| Formula | Space group | Case | Theory | Remark | Result |
|---|---|---|---|---|---|
| Ag8O3F | P-3m1 | - | SevenNet-l3i5 (machine-learned potential) | - | formation energy per atom -0.18 eV atom⁻¹ |
| Fe2CoNi3 | C2 | (100) surface, 6.1 Å film | MEAM (force field) | - | surface energy 1.89 J/m2 |
| TiPtSe2STe | - | sheet | r2SCAN | doubtful: it includes the strain energy of another functional's geometry | enthalpy of mixing from the two-dimensional end members TiPtSe$_{3}$Te and TiPtS$_{3}$Te of the same structure type -3.386 meV/atom |
| Bi5SbSeTe5 | P3m1 | - | HSE03 | - | calculated energy separation between the highest filled and lowest empty states 0.124 eV |
| Ni2GaAs | Pmc21 | - | PBE | - | density of states N(E) averaged over approximately E$_{F}$ ± 0.2 eV 0.375 states/eV per atom |
| Bi4SSeTe4 | C2/m | - | PBE+D3(BJ) | - | mean layer spacing 9.871 Å |
| InGa$_{3}$Sb$_{4}$ (indium gallium antimonide) | R3m | (11$\bar{2}$0)-oriented surface, 11.2-Å-thick slab | PBE | - | average nearest-neighbor distance ⟨d$_{NN}$⟩ 2.701 Å; slab thickness d between the centres of the outermost atoms 9.963 Å; minimum distance between any two atoms 2.657 Å |
| Hf$_{3}$As$_{2}$S$_{3}$ | P$\bar{6}$2m | (10$\bar{1}$0)-oriented surface, 6.2-Å-thick slab | PBE | doubtful: it includes the strain energy of another functional's geometry | surface energy 1.58 J/m2 |
| InSc$_{2}$N$_{3}$ (indium scandium nitride) | Amm2 | Sn at the In position (site 1 of 2), site fraction 1/4 | WC | doubtful: it includes the strain energy of another functional's geometry | substitutional energy 0.88 eV |
| PdCoO$_{2}$ delafossite | - | - | r2SCAN | - | density of states N(E) averaged over approximately E$_{F}$ ± 0.4 eV 0.183 states/eV per atom |
| As$_{4}$P$_{3}$I$_{3}$ | Cm | sheet, thickness 1 layer | PBE+D3(BJ) | - | formation energy per atom 0.23 eV atom⁻¹ |
| MgW | - | (100) film, about 12 Å thick, with Li for the outermost Mg | PBE | - | workfunction 3.25 eV |
| Y$_{2}$GeSiO$_{7}$ | Cm | - | r2SCAN | doubtful: it includes the strain energy of another functional's geometry | formation energy per atom -3.21 eV atom⁻¹ |
| CoNiPtSi6 | Imm2, orthorhombic | - | PET-OMat-S (machine-learned potential) | - | formation energy per atom -0.43 eV atom⁻¹ |
| Mg$_{3}$ZnSO$_{3}$ | Amm2 | - | HSE06@PBE | - | calculated band gap 2.41 eV |
| elemental silicon-I | - | neutral Li in an interstitial position, 54-atom cell, chemical potentials of the pure elements | r2SCAN | doubtful: it includes the strain energy of another functional's geometry | formation enthalpy 0.45 eV |